Calculated properties

| compound | space group | functional | bulk modulus B0 [GPa] |
|---|---|---|---|
| Sn3Ge3S3Te2Se | Cm, No. 8 | PBEsol | 44 |
| Sn4S3Se | P4/mmm, No. 123 | PBEsol | 60 |